Calculated properties

Q: What does r2SCAN+U give for strontium iron niobate(111) in Fm-3m (terminated by half a layer of Fe, with SrO3 beneath)?
A: The Fe magnetic moment (topmost sites, within atomic spheres) is 3.47 μB.

Task: estimate the r2SCAN meta-GGA result for AlPtTi(10-10) in P6_3/mmc (PtAl-terminated, with 2 Ti beneath).
Answer: Ti magnetic moment (topmost sites, within atomic spheres) 0.46 μB

Q: What does r2SCAN+U give for V2NiTe2O10(001) in P-1 (O-terminated, with O and V beneath)?
A: The Ni magnetic moment (topmost sites, within atomic spheres) is 1.67 μB.

Task: estimate the r2SCAN meta-GGA result for Pt5Ni(103) in P4/mmm (Pt5Ni-terminated, with Pt5Ni beneath).
Answer: Pt magnetic moment (topmost sites, within atomic spheres) 0.24 μB and Ni magnetic moment (topmost sites, within atomic spheres) 1.17 μB

Q: What does r2SCAN meta-GGA give for half-Heusler IrMnSb(110) (IrMnSb-terminated, with IrMnSb beneath)?
A: The Mn magnetic moment (topmost sites, within atomic spheres) is 4.09 μB.

Q: What does r2SCAN+U give for nickel gallium oxide(011) in Imma (terminated by half a layer of Ni2Ga, with O beneath)?
A: The Ni magnetic moment (topmost sites, within atomic spheres) is 1.58 μB.

Q: What does r2SCAN meta-GGA give for BiGd6O12(0001) in R-3 (terminated by 3 O, with 3 O and 3 Gd beneath)?
A: The Gd magnetic moment (topmost sites, within atomic spheres) is 6.80 μB.

Q: What does r2SCAN meta-GGA give for o-triiron boride(100) (Fe-terminated, with B beneath)?
A: The Fe magnetic moment (topmost sites, within atomic spheres) is 2.86 μB.

Task: estimate the r2SCAN+U result for thortveitite-type dimanganese diphosphate(11-1) (terminated by half a layer of O, with half a layer of O and P beneath).
Answer: Mn magnetic moment (topmost sites, within atomic spheres) 4.11 μB

Task: estimate the r2SCAN meta-GGA result for C15 Mn2U(100) (terminated by half a layer of U, with 2 Mn beneath).
Answer: U magnetic moment (topmost sites, within atomic spheres) 2.72 μB and Mn magnetic moment (topmost sites, within atomic spheres) 3.54 μB

Task: estimate the r2SCAN meta-GGA result for Gd2CCl(10-14) in R-3m (Gd-terminated, with CCl beneath).
Answer: Gd magnetic moment (topmost sites, within atomic spheres) 7.00 μB

Q: What does r2SCAN meta-GGA give for the (001) surface of EuC2 in I4/mmm (ending in C over Eu)?
A: The Eu magnetic moment (topmost sites, within atomic spheres) is 6.62 μB.

Q: What does r2SCAN meta-GGA give for ReTm6O12(21-34) in R-3 (terminated by O (out of ReTm6O12), with Tm6ReO11 (out of ReTm6O12) and ReTm6O12 beneath) (remark: 4f moments left out)?
A: The Re magnetic moment (topmost sites, within atomic spheres) is 0.00 μB.

Q: What does r2SCAN meta-GGA give for tetragonal FeMnAs(100) in P4/nmm (terminated by half a layer of FeMnAs, with FeMnAs beneath)?
A: The Mn magnetic moment (topmost sites, within atomic spheres) is 3.84 μB and the Fe magnetic moment (topmost sites, within atomic spheres) is 2.93 μB.

Q: What does r2SCAN meta-GGA give for the (0001) surface of CeMg2Ni9 in R-3m (ending in half a plane of Ni over Mg)?
A: The Ni magnetic moment (topmost sites, within atomic spheres) is 0.66 μB and the Ce magnetic moment (topmost sites, within atomic spheres) is 0.36 μB.

Task: estimate the r2SCAN+U result for V2LuO6(011) in P-1 (O-terminated, with O, O and V beneath).
Answer: V magnetic moment (topmost sites, within atomic spheres) 0.01 μB